Calculated properties

Formula & Space group & System & Theory & Remark & Result \\
\hline
InGaZnO$_{4}$ in a low-density amorphous state at 5.53 g/cm³ & - & O atom (of a hydroxyl; neighbours Zn at 1.97 Å (which has 4 O), Ga at 2.21 Å (5 O), In at 2.25 Å (6 O); H at 0.968 Å; 0.97 Å from the defect) at interstitial H (charge +1; as a hydroxyl; nearest metals Zn at 2.5 Å, Ga at 2.7 Å, In at 2.8 Å, Zn at 2.9 Å and Zn at 3.0 Å) & LAK ΔSCF on r²SCAN geometries & a learned potential made the glass; without the cell's charged background, about 0.2 eV higher per unit of positive charge & core-level O 1s binding-energy shift (relative to its element's mean in the defect-free film) 2.17 eV \\
Ca$_{2}$LiGe$_{3}$ & #58 & r2SCAN-optimized geometry with lattice parameters c < a < b & LAK + Boltzmann transport with a constant mean free path & not checked against measurements & transverse orbital magnetoresistance Δρ/ρ (averaged over three axes, with field times mean free path at 100 T nm) 1.1 %; transverse orbital magnetoresistance Δρ/ρ (averaged over three axes, with field times mean free path at 1000 T nm) 56 %; longitudinal orbital magnetoresistance Δρ/ρ (averaged over three axes, with field times mean free path at 100 T nm) 0.54 %; longitudinal orbital magnetoresistance Δρ/ρ (averaged over three axes, with field times mean free path at 1000 T nm) 16 % \\
SF$_{3}$ + Cl⁺ + 2e⁻ channel in the electron ionization of gas-phase SF$_{3}$Cl & - & - & PBE0-D3(BJ)//ωB97X-D3(BJ) & not checked against measurements & thermochemical threshold energy at 0 K 15.32 eV \\
amorphous Ga-Zn oxide (Ga:Zn = 2:1) & - & Ga atom (neighbours O at 1.80, 1.88, 1.88 and 1.90 Å; nearest metal Zn at 3.04 Å), defect-free, quenched sample 2 & LAK ΔSCF on r²SCAN geometries & not checked against measurements; a learned potential made the glass & core-level Ga 2p binding-energy shift (relative to its element's mean in the defect-free film) -0.19 eV \\
CH3N(C)CH2CH2N(C)CH2 adsorbed on Al/Co-terminated CoAl(110) & - & - & rev-vdW-DF2 & this method missed its lab check & formation energy (against CH4(g), NH3(g) and H2(g)) 6.13 eV \\
bare (100)-oriented TiN relative to amorphous Si$_{3}$N$_{4}$ with surface group densities of 4.3 nm⁻² for NH$_{2}$ and 4.3 nm⁻² for NH & - & initial uptake of (2,4-dimethylpentadienyl)(ethylcyclopentadienyl)ruthenium after the inhibitor ethanol (100 Pa; a layer with a one-molecule gap in each cell wherever it stays), precursor supplied at 10 Pa & transition-state theory on rev-vdW-DF2//r²SCAN+rVV10 (no better than guessing on published processes) & this method missed its lab check on sticking probabilities; first steps on ideal surfaces, not a film's selectivity; one patch of a glass that a learned potential made; the limits are for a further step that takes 1 s or no time; the slab has a lower form; this approach missed its lab check on selectivity; uptake on Si3N4 is rough; uptake on TiN(100) is rough & lower limit of log10 of the uptake rate on TiN(100) over that on Si3N4 (150 °C) -42.6; upper limit of log10 of the uptake rate on TiN(100) over that on Si3N4 (150 °C) -35.4 \\
interstitial H in amorphous Ga-Zn oxide (Ga:Zn = 5:1) & - & mean over sites & DD-PBE0 & a learned potential made the glass; leaves out levels buried in the valence band, so may be too shallow & filled Kohn-Sham level of H relative to the conduction band minimum (charge -1) -4.04 eV \\
magnesium at the coincidence-lattice interface of copper (111) with the titanium-terminated (111) face of TiN & - & preferred site, area per solute 0.66 nm², surface cell ratio 4:3, relative rotation 30°, residual TiN strain -2.4% / -2.4% & r²SCAN & an idealized interface, with no sites tried inside the TiN & shortest Mg-Cu distance from the solute 2.54 Å; Bader charge of the Mg solute 1.58 e; Hirshfeld magnetic moment of the Mg solute 0.00 μB; Voronoi volume of the Mg solute 12.3 Å³ \\
H-free a-SiO_xC_y with 9 at.% C (cell composition Si$_{42}$C$_{10}$O$_{64}$) & - & reaction Si-O + NH3 → Si-NH2 + H-O of one molecule with one Si-O bond, for one representative 1.61 Å Si–O bond, attacked Si coordinated by 4 O, leaving O by 2 Si, Si–O–Si angle 129° & rev-vdW-DF2 on r²SCAN+rVV10 geometries & barely checked against measurements; the glass is a bond-switching model; probably about 0.2 eV too low, to judge by coupled cluster on molecules; the attacked bond doesn't fully break & transition-state energy (relative to the free gas and the empty glass) 1.73 eV; activation barrier (from the molecule's lowest state beside the bond) 2.13 eV \\
amorphous TiO2 with 4.1 OH per nm² & - & reaction MoCl5 → MoCl4* + Cl* at a full inhibitor layer of (dimethylamino)trimethylsilane (bound by SiMe3(NMe2) + H* → SiC3H9* + C2H7N; 3.4 per nm²), 1.46 nm² cell & r²SCAN+rVV10 & not checked against measurements; one patch of a glass that a learned potential made & reaction energy (from the separated reactants to the adsorbed products) -0.72 eV \\
r-TiO$_{2}$ (rutile phase) & - & pseudomorphic (001) layer on SnO$_{2}$, I$\bar{4}$ symmetry & r²SCAN+rVV10 & not checked against measurements & strain energy relative to the stress-free cell 76.6 meV per formula unit; mean in-plane stress (positive if tensile) 9.4 GPa; imposed biaxial strain (positive if tensile) 3.56 % \\
α-aluminum(III) oxide & - & carbon substitutional on oxygen, charge +2, C1 symmetry, local vibrational mode: the only one & r²SCAN & its lab check passed, but had no case like this; may lie within the host's longitudinal optical band & harmonic wavenumber 910 cm-1; harmonic wavenumber (¹³C in place of ¹²C at the defect's C) 889 cm-1 \\
Ni2NbAl & Fm-3m & r2SCAN structure & LAK + Boltzmann transport with a constant mean free path & not checked against measurements; the lattice has imaginary phonons at 295 K in one or more functionals & transverse orbital magnetoresistance Δρ/ρ (averaged over three axes, with field times mean free path at 100 T nm) 0.61 %; transverse orbital magnetoresistance Δρ/ρ (averaged over three axes, with field times mean free path at 1000 T nm) 35 %; longitudinal orbital magnetoresistance Δρ/ρ (averaged over three axes, with field times mean free path at 100 T nm) 0.26 %; longitudinal orbital magnetoresistance Δρ/ρ (averaged over three axes, with field times mean free path at 1000 T nm) 4.9 % \\
C$_{6}$H$_{6}$ adsorbate on Rh(211) & - & - & rev-vdW-DF2 & this method missed its lab check & adsorption energy (negative if bound) -2.54 eV; formation energy (against CH4(g) and H2(g)) 3.82 eV \\
hydrogen interstitial defect in amorphous In-Ga-Zn oxide of metal composition In:Ga:Zn = 1:2:1 & - & average over samples & HSE06 + transition-state theory with r²SCAN prefactors & a learned potential made the glass; the activation energy is too high, to judge by measurements & log10 of the defect's diffusivity in cm²/s (charge +1, at 100 °C) -19.0; log10 of the defect's diffusivity in cm²/s (charge +1, at 200 °C) -15.3; log10 of the defect's diffusivity in cm²/s (charge +1, at 300 °C) -12.9; log10 of the defect's diffusivity in cm²/s (charge +1, at 400 °C) -11.2 \\
Si:HfO$_{2}$, tetragonal P42/nmc, 12.5% cation-site substitution, dopants ordered into adjacent cation planes in turn perpendicular to the polar-phase b axis & - & Hf$_{28}$Si$_{4}$O$_{64}$ supercell, cell shape and volume relaxed to zero stress & r²SCAN & not checked against measurements & shortest edge of the pseudocubic cell 4.974 Å; middle edge of the pseudocubic cell 5.043 Å; longest edge of the pseudocubic cell 5.151 Å \\